Computed values

PBEsol ΔSCF on HSE06 geometries gives an O atom (bonded to 1 C at 1.39 Å and 1 Si at 1.64 Å with an angle of 104°; bonded to the added C; 2.0 Å into the amorphous SiO2 from the interface at the C face (000-1) of 4H-SiC) at interstitial C (charge -1; spin moment 1 μB; 1.8 Å into the amorphous SiO2 from the interface at the C face (000-1) of 4H-SiC) in a stack of SiO2 on 4H-SiC(0001) and (000-1) (remark: atoms' shifts narrowly missed their lab check; one small model of the interface; the mean of any spin-split line) a core-level O 1s binding-energy shift (relative to the same atom without the defect) of -0.60 eV.
r2SCAN-D4/SMD//B3LYP-D4 predicts that the aqueous cleavage of the B-O bond of B(OH)2-OPO(OH)2 (a cluster model of borophosphosilicate glass) by F⁻ (3 further explicit waters, etchant at 1 mol/L, associative path) (remark: this method missed its lab check; the change with temperature is unreliable) has a log10 of the Eyring rate per bond in s⁻¹ (80 °C, 1 mol/L of etchant) of 7.9.
rev-vdW-DF2 gives the surface reaction AlH(CH3)2I* → Al(CH3)2I* + H* on the Al-terminated γ-TiAl(110) surface (remark: a reactant or product has no intact minimum) a Al-H distance in the transition state (breaking bond) of 2.02 Å, a magnitude of the transition state's imaginary frequency (rigid slab) of 162 cm-1, a net Bader charge on the adsorbate in the transition state of -1.83 e and a zero-point correction to the forward barrier of -0.04 eV.
r2SCAN molecular dynamics gives one impact of a neutral 6.8 eV Xe atom on bare Pt(111) (incident at 30° from the normal, on a line that passes 1.34 Å from Pt at the top and 1.09 Å from Pt at the top, slab at 0 K, depths below the host's highest atom, negative above it) (remark: one trajectory, not a mean) a kinetic energy of the projectile (at 122.4 fs) of 2.87 eV, a kinetic energy of the projectile (at 152.4 fs) of 3.19 eV, a kinetic energy of the projectile (at 210.3 fs) of 3.56 eV, a kinetic energy of the projectile (at 267.3 fs) of 3.51 eV, a kinetic energy of the projectile (at 296 fs) of 3.49 eV and a kinetic energy of the projectile (at 353.5 fs) of 3.45 eV.
r2SCAN+rVV10 gives the reaction O-H* + (O)2ZrCl2* → (O)3ZrCl* + HCl (later ligand exchange; following O-H* + ZrCl4 → O-ZrCl3* + HCl and then O-H* + O-ZrCl3* → (O)2ZrCl2* + HCl; the grafted Zr is bonded to two O and one OH of the surface) on OH-terminated amorphous SiO2 (4.1 OH/nm²) (1.45 nm² cell) (remark: one patch of a glass that a learned potential made) a zero-point correction to the activation barrier of -0.12 eV and a zero-point correction to the reaction energy (to the separated products) of -0.15 eV.
LC-ωPBE-D3(BJ)/SMD//B3LYP-D4 with no outer waters predicts that the aqueous conversion of [Cu(C3H3NS)(H2O)3]⁺ (distorted tetrahedral, singlet, ligand bound by 1 ring N) to [Cu(C3H3NS)(H2O)2]⁺ (T-shaped, singlet, ligand bound by 1 ring N) (balanced by liquid water; ligand, in any protonation state: thiazole) (remark: not checked against measurements) has a standard Gibbs energy change at 25 °C of -10.7 kJ/mol.
r2SCAN + a Boltzmann size-effect model gives B2 PdAl (Pm-3m) (averaged over orientations, single crystal with fully diffuse surfaces) (remark: not checked against measurements; its bulk resistivity comes from a calculation that missed its lab check) a square-wire resistivity at 295 K (5 nm wide) of 24.3 μΩ cm, a square-wire resistivity at 295 K (10 nm wide) of 16.0 μΩ cm, a square-wire resistivity at 295 K (20 nm wide) of 11.6 μΩ cm and a square-wire resistivity at 295 K (50 nm wide) of 8.95 μΩ cm.
r2SCAN+rVV10 gives HNEtMe adsorbed on a free monolayer of MoS2 (coverage 0.72 per nm², intact) a deformation energy of the surface of 0.00 eV, a deformation energy of the adsorbate of 0.01 eV, an interaction energy of the deformed adsorbate and surface of -0.41 eV and a nonlocal dispersion term of the adsorption energy of -0.28 eV.
optB88-vdW//rev-vdW-DF2 gives the reaction Rh(acac)* → Rh(CH3C(O)CHC(CH2)O)* + H* on Rh(211) (acac: acetylacetonate) (remark: the same calculation in rev-vdW-DF2 missed its lab check) an activation barrier from the adsorbed reactant of 0.51 eV.
r2SCAN+rVV10 gives wurtzite-type AlN with zinc substituted on 25% and titanium on 25% of the cation sites (stress-free, one quasi-random Al24Zn12Ti12N48 cell) (remark: not checked against measurements) a lattice constant a of 3.191 Å and a lattice constant c of 5.061 Å.
DFT (PBEsol) predicts that vacancies created by randomly removing C atoms in tungsten carbide (P-6m2) (11.8 per 100 lattice sites, or 24% of the C sites) has a density of states at the Fermi level of 0.39 states/(eV atom).
ωB97M-V//ωB97X-D3(BJ) gives gaseous SO2 (name: sulfur dioxide) a vertical ionization energy of 12.56 eV and an adiabatic electron affinity of 1.16 eV.
HSE06 on r2SCAN geometries predicts that an In atom (bonded to 5 O; 2.12 Å from the defect) at an O vacancy (charge +2; the missing O was bonded to 3 In; nearest metals In at 2.1 Å, In at 2.4 Å, In at 2.5 Å, Ga at 3.1 Å and Zn at 3.5 Å) in In-Ga-Zn oxide (amorphous, 5:1:3 metal atomic ratio) (remark: such values missed their lab check, which had only other elements; a learned potential made the glass) has a quadrupole coupling C_Q of ¹¹⁵In of -135 MHz.
RPBE//rev-vdW-DF2 gives the dissociation of adsorbed SiF3N(CH3)2 into adsorbed SiF2N(CH3)2 and F on Mo/Si-terminated tetragonal MoSi2(110) (remark: not checked against measurements) a reaction energy (each species adsorbed separately) of -0.40 eV.
transition-state theory on rev-vdW-DF2//r2SCAN+rVV10 predicts that the reaction [C5H7O2]* + Ru(EtCp)2 → EtCp* + [C5H7O2]Ru(EtCp)* (Ru(EtCp)2 = bis(ethylcyclopentadienyl)ruthenium) at a full inhibitor layer of acetylacetone (enol) (bound by Hacac → C5H7O2* + ½ H2; 3.4 per nm²) on clean TiN(100) surface (1.78 nm² cell, gas at 10 Pa) (remark: not checked against measurements; a structure isn't fully relaxed; a surface atom is drawn up, over an unknown barrier; from a constrained structure, not a true saddle; its electronic state is in doubt; the final products' energy is unknown; with estimated vibrations) has a log10 of the net rate per site in s⁻¹, ignoring competing reactions (150 °C) of -90.2, a log10 of the net rate per site in s⁻¹, ignoring competing reactions (250 °C) of -73.1 and a log10 of the net rate per site in s⁻¹, ignoring competing reactions (350 °C) of -61.5.
rev-vdW-DF2//r2SCAN+rVV10 gives bis(ethylcyclopentadienyl)ruthenium adsorbed on a full inhibitor layer of butanethiol (bound by BuSH → C4H9S* + ½ H2; 6.1 per nm²) on bare (0001) face of cobalt (1.47 nm² cell) (remark: not checked against measurements) a molecular adsorption energy (negative if bound) of -0.45 eV.
hybrid DFT (HSE06) predicts that the (Va_O + Va_O) complex in bixbyite indium oxide (Ia-3) (net spin 1 μB at charge +3 and 0 μB at charge +2, in a metastable form at charge +3) (remark: one charge is never the lowest (negative U); the pair isn't bound at some charges; the host also self-traps holes; such energies were too low in their lab check) has a vertical emission energy if radiative (hole capture at charge +2) of 0.55 eV and a vertical photoionization energy (hole release from charge +3) of 1.88 eV.
ωB97M-V//ωB97X-D3(BJ) predicts that the gas-phase EI fragmentation TaHF + e⁻ → [TaF]⁺ + H + 2e⁻ (remark: not checked against measurements; a ground state's spin is unsure) has a thermochemical threshold energy at 0 K of 10.43 eV.
optB88-vdW//rev-vdW-DF2 gives the surface reaction CF3C(O)2CHC(CF3)O_ads → CHC(CF3)O_ads + CF3C(O)O_ads over Cu(111) (remark: the same calculation in rev-vdW-DF2 missed its lab check) an activation barrier from the adsorbed reactant of 0.75 eV.
HSE06 on r2SCAN+rVV10 geometries gives a rutile cell of 8 TiO2 formula units with 2 Ti replaced with Al and 1 O atom removed (lowest arrangement found, (110) film at +1% biaxial strain, space group Cm) (remark: not checked against measurements) a calculated band gap of 3.81 eV.
PBE0-D3(BJ)/SMD//B3LYP-D4 with no outer waters gives the aqueous conversion of [Ba(OH)(H2O)7]⁺ (distorted dodecahedral, singlet) to [Ba(OH)(H2O)6]⁺ (capped octahedral, singlet) (balanced by liquid water) (remark: not checked against measurements) a standard Gibbs energy change at 25 °C of -0.2 kJ/mol.
DFT (r2SCAN) predicts that germanium in place of an titanium atom in amorphous Ti42C17N41 (mean over sites) (remark: not checked against measurements; a learned potential made the glass) has a substitution energy (against bulk Ge and bulk Ti) of 4.77 eV.
r2SCAN+rVV10 predicts that a single Mo adatom on suspended graphene containing a divacancy with its 4 edge atoms alternately replaced by N and O (remark: this method missed its lab check; a lower state that displaces an atom of the sheet isn't counted) has a binding energy (at its deepest site, against the free atom, positive if bound) of 4.04 eV, an energy relative to bulk Mo (at its deepest site) of 1.95 eV and an energy relative to an adatom on the pristine sheet (at its deepest site) of -3.74 eV.
ωB97X-D3(BJ) gives gaseous Ge(OEt)3 (name: triethoxogermanium) a zero-point energy of 5.783 eV.
optB88-vdW//r2SCAN+rVV10 predicts that the reaction HfCl4 → HfCl3* + Cl* on (110)-oriented W with a (2×1) superstructure of O in threefold hollows (one O per two surface W atoms) (1.13 nm² cell) (remark: not checked against measurements) has a reaction energy (from the separated reactants to the adsorbed products) of -1.88 eV.
CCSD(T)//ωB97X-D3(BJ) predicts that the gas-phase dissociation SbEtCl2 → SbEtCl + Cl (remark: not checked against measurements) has a bond dissociation energy at 0 K of 3.46 eV.
LAK on r2SCAN geometries predicts that an O atom (neighbours Ga at 1.90 Å (which has 3 O), Ga at 1.91 Å (5 O), Ga at 1.97 Å (5 O); 3.41 Å from the defect) at an O vacancy (charge +1; the missing O was bonded to 3 Ga; nearest metals Ga at 1.9 Å, Ga at 2.1 Å, Ga at 2.4 Å, Ga at 2.4 Å and Ga at 3.2 Å) in amorphous gallium zinc oxide with an atomic Ga:Zn ratio of 5:1 (remark: not checked against measurements; a learned potential made the glass; this form is never the stable one in HSE06) has an isotropic ¹⁷O hyperfine coupling of -64.4 MHz, a principal ¹⁷O hyperfine value (smallest in size) of -52.6 MHz, a principal ¹⁷O hyperfine value (middle in size) of -52.7 MHz and a principal ¹⁷O hyperfine value (largest in size) of -87.8 MHz.
DFT-LDA gives 1L-WSe2 on 2L-MoSe2 (AbA CaC AcA from the bottom) (sites lettered from the bottom, anions in capitals, strained to a common lattice) (remark: not checked against measurements) a spacing between the facing atomic planes of layers 1 and 2 (from the bottom) of 3.044 Å and a spacing between the facing atomic planes of layers 2 and 3 (from the bottom) of 3.057 Å.
RPBE predicts that a Va_Ni center in dinickel silicide (Pnma) (remark: the same calculation in r2SCAN missed its lab check on diffusion in compounds) has a migration barrier (along a) of 1.17 eV, an activation energy of diffusion, formation plus migration (along a, stoichiometric crystal at 300 °C) of 1.98 eV, a migration barrier (along b) of 0.81 eV, an activation energy of diffusion, formation plus migration (along b, stoichiometric crystal at 300 °C) of 1.61 eV, a migration barrier (along c) of 0.96 eV and an activation energy of diffusion, formation plus migration (along c, stoichiometric crystal at 300 °C) of 1.77 eV.
harmonic transition-state theory on RPBE//rev-vdW-DF2 predicts that dissociation of adsorbed SiF2I into SiFI* and F* on Si-terminated NbSi2(10-12) has a log10 of the forward rate constant in s⁻¹ (200 °C) of 6.2, a log10 of the forward rate constant in s⁻¹ (300 °C) of 7.3, a log10 of the forward rate constant in s⁻¹ (400 °C) of 8.1 and a log10 of the backward rate constant in s⁻¹ (300 °C, per site at unit coverages) of 10.7.
r2SCAN+rVV10 predicts that an In atom (bonded to 3 C) of gaseous triethylindium (InEt3) (isolated molecule) has a bond length In-C of 2.19 Å.
r2SCAN+rVV10 predicts that monolayer H-MoTe2 on a polar monolayer of CuInP2S6 (√3×√3 on 1×1 cells, rotated by 30°, the polar layer strained to fit, the polar layer's dipole towards H-MoTe2, which lies on its side with the Cu) (remark: not checked against measurements) has a valence band maximum relative to the vacuum above (at Γ in the supercell's folded zone) of -5.079 eV, a share of the valence band maximum on layer 1 from the bottom of 0.00 %, a share of the valence band maximum on layer 2 from the bottom of 100 %, a conduction band minimum relative to the vacuum above (at Γ in the supercell's folded zone) of -3.889 eV, a share of the conduction band minimum on layer 1 from the bottom of 0.00 % and a share of the conduction band minimum on layer 2 from the bottom of 100 %.